* CsKCd2F6 (Pmc21): HSE06 calculated least direct gap 5.38 eV